Simulation summary

Calculations on lanthanum cerium scandium oxide (LaCeSc₂O₆) in Pmc2₁ with r2SCAN+U yield a ρ_calc of 5.83 g/cm^3 and a decomposition energy ΔEd (compound minus competing phases) of 2 meV/atom.
With DFT-r2SCAN, we obtain for N2 O2 Th1 U1 in R3̄m a ρ_calc of 10.93 g/cm^3 and a cohesive energy Ec of 7.20 eV atom⁻¹.
With DFT-r2SCAN, we obtain for VMoP2 in Imm2 a ρ_calc of 6.28 g/cm^3, a decomposition energy ΔEd (compound minus competing phases) of 19 meV/atom, a cohesive energy Ec of 5.06 eV atom⁻¹ and a D(EF) of 0.50 per eV per atom.
Calculations on full-Heusler TiMnRh₂ with r2SCAN+rVV10 yield a ρ_calc of 9.03 g/cm^3, a decomposition energy ΔEd (compound minus competing phases) of -46 meV/atom, a cohesive energy Ec of 5.76 eV atom⁻¹ and a D(EF) of 0.29 per eV per atom.
Calculations on barium strontium tungsten oxide (Ba₂SrWO₆) in R3̄ with DFT-r2SCAN yield a ρ_calc of 6.73 g/cm^3, a decomposition energy ΔEd (compound minus competing phases) of -39 meV/atom and a cohesive energy Ec of 6.08 eV atom⁻¹.
Calculations on the La-Ir-Sn compound LaIr₃Sn₄ in P4/mmm (non-spin-polarized) with DFT-r2SCAN yield a ρ_calc of 11.30 g/cm^3, a cohesive energy Ec of 5.26 eV atom⁻¹ and a D(EF) of 0.57 per eV per atom.
With DFT-r2SCAN, we obtain for rubidium gallium hydride (RbGaH₂) in Pnma a ρ_calc of 3.29 g/cm^3, a decomposition energy ΔEd (compound minus competing phases) of -41 meV/atom and a cohesive energy Ec of 2.37 eV atom⁻¹.
With DFT-PBE, we obtain for rubidium tin oxide (Rb₄SnO₄) in P1̄ a ρ_calc of 4.09 g/cm^3, a decomposition energy ΔEd (compound minus competing phases) of -82 meV/atom and a cohesive energy Ec of 3.54 eV atom⁻¹.